Compound, Case, Method, Result
reaction HCN* → CH* + N* on Ir(111) precovered with 5.8 CH per nm², in-plane cell area 1.03 nm², harmonic transition-state theory on RPBE//rev-vdW-DF2, "log10 k_fwd (s⁻¹) at 200 °C -1.4; log10 k_fwd (s⁻¹) at 300 °C 1.0; log10 k_fwd (s⁻¹) at 400 °C 2.8; 300 °C reverse rate constant per site at unit coverages, log10(k/s⁻¹) -2.2; log10 of the reactive uptake coefficient at 300 °C, excluding site blocking by the layer -14.1"
gaseous PdF3⁻, "singlet, anion of: palladium trifluoride", ωB97X-D3(BJ), shortest central atom–ligand distance d(Pd–F) 1.925 Å; longest Pd–F distance from the central atom to a ligand 1.942 Å; minimum F-Pd-F angle 96 °; maximum F-Pd-F angle 169 °